First-principles data

Compound; Space group; System; Functional; Remark; Result
aqueous conversion of [Y(C4H4O6)(H2O)5]⁺ (square antiprismatic, singlet, ligand bound by 1 alcohol OH and 2 carboxyl O, protonated at alcohol O and coordinated alcohol O) to [Y(C4H4O6)(H2O)6]⁺ (capped square antiprismatic, singlet, ligand bound by 1 alcohol OH and 2 carboxyl O, protonated at alcohol O and coordinated alcohol O); -; "balanced by liquid water; ligand, in any protonation state: L-tartrate"; ωB97M-V/SMD//B3LYP-D4 with 12 explicit outer waters and a learned potential's vibrations; "not checked against measurements; unsure by about 10 kJ/mol"; standard Gibbs energy difference (products − reactants) at 25 °C 6.0 kJ/mol
the reaction WBr5* + SiH3* → WBr4* + SiH3Br* on Si-terminated tetragonal WSi2(112); -; -; r²SCAN+rVV10//rev-vdW-DF2; "this method puts whole depositions too far uphill; the surface itself rearranges"; surface reaction energy ΔE, each adsorbate in its own cell 1.00 eV
Mo(110) with a terrace F density of 3.6 per nm²; -; etch step *MoF3 + *F → MoF4(g) (the Mo is an adatom, and takes F from the terrace), 1.12 nm^2 surface supercell; transition-state theory on r²SCAN+rVV10; "not checked against measurements; a structure isn't fully relaxed; the products lie above the transition state"; "log10 of the rate constant of the barrier-crossing step at 25 °C, with k in s⁻¹ 5.2; log10 of the rate constant of the barrier-crossing step at 250 °C, with k in s⁻¹ 8.5; log10 of the rate constant of the barrier-crossing step at 600 °C, with k in s⁻¹ 10.2"
vapor-phase ligand metathesis of GeH4 with Zn(C2H5)2 giving GeH3CH2CH3 and ZnH(C2H5); -; -; PBE0-D3(BJ)//ωB97X-D3(BJ); not checked against measurements; ΔH of reaction at 298 K -10.8 kJ/mol
NH2⁺ + Sn + 2e⁻ fragmentation channel of gas-phase Sn(NH2) under electron ionization; -; -; CCSD(T)//ωB97X-D3(BJ); "not checked against measurements; an atom's spin-orbit lowering may be too small"; thermochemical threshold at 0 K 14.14 eV
gas-phase DEA pathway of C2F5CN with CF2CN⁻ as the ionic fragment and CF3 as the neutral fragment; -; parent molecule: pentafluoropropionitrile; r²SCAN-D4//ωB97X-D3(BJ); not checked against measurements; thermochemical threshold at 0 K 1.54 eV
a bilayer of α-In2Se3-type Ga2Se3 (fourfold side up) on α-In2Se3-type Ga2Se3 (fourfold side down) sliding from AbBcA BaCcB to AbBcA CbAaC stacking; -; sites lettered from the bottom, anions in capitals; r²SCAN+rVV10; "not checked against measurements; the shear stress is rough"; ideal interlayer shear strength 310 MPa
zb-GaN:Ca,Ge with Ca on 16.7% and Ge on 16.7% of cation sites; -; zero stress, one Ga32Ca8Ge8N48 special quasirandom structure (SQS); DFT (PBEsol); not checked against measurements; ΔE relative to wurtzite 27.2 meV per formula unit
acid dissociation [Cu(C6H6O7)(H2O)3] ⇌ [Cu(C6H5O7)(H2O)3]⁻ + H⁺ in water; -; ligand, in any protonation state: citrate; ωB97M-V/SMD//B3LYP-D4 with no outer waters and a literature proton hydration energy; "this method missed its lab check; the method's mean absolute error on like measurements is 4.1 log units"; "pK_a at 25 °C 3.5; standard Gibbs energy of reaction (Δ_rG°) at 25 °C 20.2 kJ/mol"
α-cristobalite SiO2(101) with 4.9 single silanols per nm²; -; "etch step (*O)3TiF + HCl(g) → (*O)2TiClF···*OH (HCl adding across the Ti-O back bond; Ti in place of the reacting Si atom), 1.63 nm² cell"; RPBE//r²SCAN+rVV10; r2SCAN+rVV10 missed its lab check on barriers; "activation energy from the adsorbed state 0.73 eV; E_TS (relative to separated reactants) 0.58 eV; reverse activation barrier 0.44 eV"
indium nitride (InN); P63mc, no. 186; I_1 stacking fault on (0001), p = 2×10²⁰ cm⁻³; r2SCAN meta-GGA; -; expansion normal to the fault plane 0.021 angstrom
formation of the SnH3⁺/OH⁻ ion pair in electron collisions with free SnH3(OH) molecules; -; -; B2GP-PLYP-D3(BJ)//ωB97X-D3(BJ); not checked against measurements; thermochemical threshold at 0 K 9.66 eV
slab model of the monoclinic Hf0.5Zr0.5O2 (-101) surface (P21/c, free-standing, 8 cation layers); -; Hf/Zr/Hf/Zr plane sequence, 1 O replaced per side per 35 Å² cell, with 2 F for every O removed; r²SCAN+rVV10; not checked against measurements; "percent change in the distance between cation planes 1 and 2 with respect to the bulk (counting inward from each surface and averaging the two) -6.4 %; percent change in the distance between cation planes 2 and 3 with respect to the bulk (counting inward from each surface and averaging the two) 4.0 %; percent change in the distance between cation planes 3 and 4 with respect to the bulk (counting inward from each surface and averaging the two) 0.5 %; percent change in the distance between cation planes 4 and 5 with respect to the bulk (counting inward from each surface and averaging the two) 0.2 %"
W; Im-3m; in shear on (112) along [11-1], other stresses relaxed; r2SCAN meta-GGA; past the first instability in r2SCAN; "strain along the plane normal under 31.5% shear 5.3 %; strain along the plane normal under 35% shear 5.8 %; strain along the plane normal under 38.5% shear 6.6 %; strain along the plane normal under 42% shear 7.5 %"
Cl-covered Si(100)-p(2×1) with all dimers doubly occupied (one Cl per dimer Si); -; "Cl atom (in CH3AlCl; bonded to Al) of reacted AlMe2Cl (split into CH3AlCl2 (with Cl from the slab, with no bond to the surface) and CH3 (on Si)), adsorbed at an areal density of 0.85/nm²"; PBEsol ΔSCF on r²SCAN+rVV10 geometries; "not checked against measurements; other products may be lower"; core-level Cl 2p3/2 binding-energy shift (relative to Cl bonded to Al in gaseous AlMe2Cl) -0.69 eV
Σ7 (321)[-111] symmetric tilt grain boundary in fluorite CoSi2; -; -; r2SCAN meta-GGA; -; "smallest distance between two Co atoms 2.63 angstrom; minimum Co-Si distance 2.20 angstrom; smallest distance between two Si atoms 2.28 angstrom"
the gas-phase addition MoO2I2 + N2H4 → MoO(NH2NH)(OH)I2; -; -; transition-state theory with Eckart tunneling on CCSD(T)//ωB97X-D3(BJ); "not checked against measurements; may be far slower at low pressure; its basis overbinds saddles with such heavy atoms, so the barrier is probably too low"; "log10 of the high-pressure-limit rate constant (cm³ molecule⁻¹ s⁻¹) at 100 °C -22.9; log10 of the high-pressure-limit rate constant (cm³ molecule⁻¹ s⁻¹) at 200 °C -21.4; log10 of the high-pressure-limit rate constant (cm³ molecule⁻¹ s⁻¹) at 300 °C -20.3; log10 of the high-pressure-limit rate constant (cm³ molecule⁻¹ s⁻¹) at 400 °C -19.5"
interstitial H in amorphous In-Ga-Zn oxide (In:Ga:Zn = 3:2:1); -; 174-atom sample no. 7; HISS; "a learned potential made the glass; the activation energy is too high, to judge by measurements"; macroscopic migration barrier, highest saddle on the easiest long-range path minus deepest-site energy, q = +1 1.45 eV
RuAl; Pm-3m; interstitial N; RPBE; not checked against measurements; "formation energy above that of the most favorable N site, at the Ru-rich extreme where the formation energy of a native defect falls to zero 0.00 eV; formation energy above that of the most favorable N site, at the Al-rich extreme where the formation energy of a native defect falls to zero 0.00 eV; formation energy relative to the most stable N site, at the midpoint of the chemical potential range 0.00 eV"
CH3CH2CH adsorbed on θ-CuAl2(001) with Al termination; -; -; rev-vdW-DF2; this method missed its lab check; formation energy relative to CH4(g) and H2(g) 1.54 eV
the aqueous reaction H2O2 + Si(OH)3(OSiF3) → SiF3(OOH) + Si(OH)4; -; undissociated molecules at 1 mol/L in pure water, no explicit solvent; r²SCAN-D4/SMD//B3LYP-D4; checked against only a few measurements; ΔG_rxn at 25 °C 38.2 kJ/mol
the reaction H2O* → OH* + H* on Si-terminated tetragonal MoSi2(112) precovered with 7.3 O per nm²; -; 1.24 nm² cell; rev-vdW-DF2; "this method missed its lab check on clean surfaces' barriers; the layer has a lower arrangement that the search missed; the barrier may be too high, as the path starts above the reactants' lowest state; the surface itself rearranges; counts from the reactant's rearranged layer; the top may be too high, as its layer is in a higher form than the reactant's; may include a further rebuilding of the surface; any barrier to entering the layer is left out"; TS energy vs. gas-phase reactant 0.14 eV
reaction Ni(CH2CCH2)* → Ni* + CH2CCH2* on Si-terminated NiSi2(111); -; -; rev-vdW-DF2; "this method missed its lab check; the saddle has no imaginary mode on a rigid slab"; forward barrier E_a,fwd, referenced to the adsorbed reactant 0.27 eV
nitrogen ingress at the (100) face of copper; -; 1.7 × 10¹⁴ N atoms/cm², migration from the most favorable site no deeper than 2.15 Å to the most favorable one 2.15–4.3 Å deep; rev-vdW-DF2 + harmonic transition-state theory; -; "log₁₀(k/s⁻¹) at 200 °C 7.6; log₁₀(k/s⁻¹) at 300 °C 8.5; log₁₀(k/s⁻¹) at 400 °C 9.2"